Calculated properties

Calculations on the reaction Ta(N(CH3)2)5(NH2)* → Ta(N(CH3)2)4(NH2)* + N(CH3)2* on N-terminated ε-TaN(10-11) with harmonic transition-state theory on RPBE//rev-vdW-DF2 yield a log10 of the forward rate constant in s⁻¹ at 200 °C of 10.4, a log10 of the forward rate constant in s⁻¹ at 300 °C of 10.8, a log10 of the forward rate constant in s⁻¹ at 400 °C of 11.1 and a log₁₀(k_−1/s⁻¹), reverse step, per site with θ = 1 for each reacting adsorbate, T = 300 °C of -16.7. Calculations on the reaction CNC(CH₃)NC* + O* → CNC(CH₂)NC* + OH* on the Co(0001) surface with harmonic transition-state theory on RPBE//rev-vdW-DF2 yield a log10(kf/s⁻¹) at 200 °C, per site at unit coverages of -5.7, a log10(kf/s⁻¹) at 300 °C, per site at unit coverages of -2.7, a log10(kf/s⁻¹) at 400 °C, per site at unit coverages of -0.6 and a log₁₀(k_−1/s⁻¹), reverse step, per site with θ = 1 for each reacting adsorbate, T = 300 °C of 5.8. With harmonic transition-state theory on optB88-vdW//rev-vdW-DF2, we obtain for the reaction SiC* → C* + Si* on Al/Co-terminated CoAl(110) (remark: the same calculation in rev-vdW-DF2 missed its lab check on barriers) a log10 of the forward rate constant in s⁻¹ at 200 °C of 8.5, a log10 of the forward rate constant in s⁻¹ at 300 °C of 9.2, a log10 of the forward rate constant in s⁻¹ at 400 °C of 9.8 and a log₁₀(k_−1/s⁻¹), reverse step, per site with θ = 1 for each reacting adsorbate, T = 300 °C of 4.8. Calculations on cleavage of adsorbed cyclo[CH(SiCl)CHCHCHCH] into adsorbed cyclopentadienyl and adsorbed SiCl on the Si-terminated CoSi₂(111) surface with harmonic transition-state theory on r²SCAN+rVV10//rev-vdW-DF2 (remark: the same calculation in rev-vdW-DF2 missed its lab check on barriers) yield a log10 of the forward rate constant in s⁻¹ at 200 °C of 5.1, a log10 of the forward rate constant in s⁻¹ at 300 °C of 6.6, a log10 of the forward rate constant in s⁻¹ at 400 °C of 7.7 and a log₁₀(k_−1/s⁻¹), reverse step, per site with θ = 1 for each reacting adsorbate, T = 300 °C of 2.8.